Computed values

Ba2HgB2O6 (Pbca) by r2SCAN0 => computed min. direct gap 5.41 eV, density 5.14 g/cc, E_hull (compound itself excluded from the hull) 31 meV atom⁻¹
AlPtSi (F-43m) by r²SCAN => density 8.52 g/cc, E_hull (compound itself excluded from the hull) -30 meV atom⁻¹, atomization energy per atom 5.44 eV per atom, N(EF) 0.30 per eV per atom